{"formula": "NiHgGa", "sg": "P42/mmc", "xc": "r2SCAN", "ρ_calc [g/cm^3]": 10.46, "average nearest-neighbor distance [Å]": 2.575, "lattice constant a [Å]": 4.347, "lattice parameter c [Å]": 5.527, "mean separation ⟨d⟩ between mercury and its 10 closest neighbors [Å]": 2.812}
{"formula": "FeRuN4", "sg": "P21212", "case": "2 + 2 superlattice", "xc": "PBEsol", "volume per atom [Å^3/atom]": 8.1}
{"formula": "Zn₂C", "sg": "Fm3̄m", "xc": "PBEsol+D3", "E_form [eV per atom]": 0.65}
{"formula": "Mo₂Pd₃Au₃", "sg": "Pmmm", "case": "1:1 superlattice", "xc": "PBEsol", "computed electronic band gap [eV]": 0.00}